{"compound": "diffusion of the interstitial F along the (211) twin boundary in C11b MoSi2", "method": "DFT-PBEsol", "remark": "not checked against measurements; some host atoms leave their sites in the lowest form", "defect formation energy at the boundary minus that of the same defect in bulk MoSi2 [eV]": -2.96}
{"compound": "diffusion of the pair of substitutional Sb and a vacancy on Si sites along the coincidence interface of tetragonal MoSi2(110) with Ti-terminated TiN(111)", "system": "matched at 4:9 surface cells, rotated by 0.1°, TiN strained by 0.9% and 0.6%", "method": "DFT-r2SCAN", "remark": "this method missed its lab check; an idealized interface", "defect formation energy at the boundary minus that of the same defect in bulk MoSi2 [eV]": -1.31}